DFT results

formula & space group & case & method & computed band gap [eV] \\
\hline
Pd-Ni-Sn compound PdNiSn$_{2}$ & P4mm, tetragonal & (001) plane strained biaxially by +3% & DFT (PBEsol) & 0.00 \\